Within PBEsol ΔSCF on r2SCAN+rVV10 geometries, a surface Ir atom (bonded to 9 Ir, and to I and Hf of the adsorbate; 1.2 Å below the adsorbate-free surface's top heavy atom) beside reacted HfI4 (split into HfI3 (on Ir and O) and I (on Ir)) on Ir(111), with a quarter layer of O in fcc hollows (2×2) (coverage 0.98 per nm²) (remark: its lab check passed, but had no case like this; other products may be lower) is found to have a core-level Ir 4f7/2 binding energy (from the Fermi level, calibrated to one measured line) of 60.44 eV and a core-level Ir 4f7/2 binding-energy shift (relative to the substrate's own line) of -0.37 eV.